Calculations on Hf5Cr (P4/mmm) with PET-OMat-S (machine-learned potential) yield an enthalpy of formation of 0.1 eV per atom. Calculations on orthorhombic NbYO₄ (Cmc2₁) with r2SCAN (remark: doubtful) yield an orientationally averaged effective hole mass (harmonic average) of 2.173 m0. Calculations on tetragonal Cs₂KBP₂ (I4/mmm) with PET-OMat-S (machine-learned potential) yield a volume of 41 A^3/atom. With r2SCAN, we obtain for rhombohedral Al₅In₂As₆Sb (R3m) a computed bandgap energy of 0.2 eV. Calculations on orthorhombic GaSc₄As₅ (Imm2) (fixed In₄GaAs₅ cell) with AM05 yield a computed lowest direct band-gap energy E_dir of 1.454 eV. Calculations on TiWVC3 (P3m1) with r2SCAN+rVV10 yield an enthalpy of formation of -0.5 eV per atom. Calculations on tetragonal Ga₄Cu₂Fe (I4/mmm) (fixed FeCu₂Al₄ cell) with r2SCAN+rVV10 (remark: doubtful: the cells may be in different spin or electronic states, so their differences needn't come from the stated change) yield a density of electronic states g(E) within roughly 0.2 eV on either side of the Fermi level of 0.277 states/eV per atom. Calculations on hexagonal NiYSi (P6₃/mmc) with r2SCAN yield an elastic stiffness coefficient c33 of 125.5 GPa, an elastic stiffness coefficient c44 of 54.44 GPa, a Poisson's ratio (Voigt–Reuss–Hill average) of 0.325, a longitudinal wave speed cL in a polycrystal of 5.681 km s⁻¹, a transverse wave speed cT in a polycrystalline solid of 2.892 km s⁻¹ and an elastic-constant Debye temperature TD of 367.1 K.